compound; symmetry; case; functional; mean electron effective mass [electron masses]; measured
SiO2; Fd-3m; at 1.5 GPa; GLLB-SC; 0.61; SiO2 (amorphous): electron mass 0.5 m_e (film, tunnelling effective mass, thermally grown thin oxide, Fowler-Nordheim tunnelling)
Al₅N₆Sc; R3, No. 146; -; PBEsol; 0.81; -
Li6ZnCl8; Fm-3m; -; PBE; 0.52; -
Be3Zn3S4Se2; Cm; -; PBEsol; 0.21; -
BiSbSnTe₄; -; sheet; PBE; 0.11; -
TiO2; Fm-3m; on the lattice of HfO2; PBEsol; 0.86; unstrained TiO2 (anatase, I41/amd): electron mass 1 m_e (single crystal)
Cl₃NbO; P4₂/mnm, No. 136; 4.5 GPa; rev-vdW-DF2; 0.99; -
MgSSeZn; Pmm2, No. 25; uniaxial ε_[001] = +2%, ε_⊥ = 0; GLLB-SC; 0.22; -
rock-salt BaO; Fm-3m; -; LDA; 0.46; BaO (phase not stated): electron mass 0.86 m_e (500 to 700 K, polaron, Hall mobility)
HfGeSiN4; Cm; -; PBEsol; 0.23; -
Sb2SeTe2; -; sheet, +2.25% biaxial strain in its plane; PBE; 0.10; -
KCu7O4; C2/m; -; PBE+D3(BJ); 1.12; -